First-principles data

Q: What does GGA-PBEsol give for ZrGeSiN4 (#24)?
A: The density ρ is 5.313 g/cm³, the average distance from each atom to its closest neighbor is 1.813 Å, the a is 5.973 Å, the cell parameter along the b axis is 7.085 Å, the c is 7.324 Å and the mean distance between the zirconium site and the 4 closest atoms is 2.126 Å.

Task: estimate the GGA-PBE result for InBAl2N4 (#6).
Answer: density ρ 4.601 g/cm³, average distance from each atom to its closest neighbor 1.773 Å, a 5.072 Å, cell parameter along the b axis 3.108 Å, c 5.394 Å and conventional unit-cell parameter β 90.35 °